Simulation summary

crystal; case; functional; workfunction [eV]
Al₂Pd; slab model of the (110) surface, about 15 Å thick, with gallium in place of the outermost aluminum; r2SCAN; 4.5